Computed values

[TASK] O vacancy with added N near the amorphous SiO2/amorphous InGaZnO4 interface (model 2), 1.3 angstroms inside the InGaZnO4 (amorphous) from interface 2 (remark: one site in one model; a metastable level in HSE06; the glass itself may hold the carrier; includes a wider rearrangement of the stack; the same calculation in HSE06 missed its lab check): 0/-1 trap level above the valence band edge of amorphous InGaZnO4 = 0.82 eV
[DFT (r2SCAN)] missing O atom with S added, near the boundary of amorphous Al2O3 on amorphous InGaZnO4, 2.0 angstroms inside the Al2O3 (amorphous) from interface 1 (remark: one site in one model; one charge is only metastable; the same calculation in HSE06 missed its lab check): +2/+1 trap level above the valence band edge of amorphous InGaZnO4 = 1.94 eV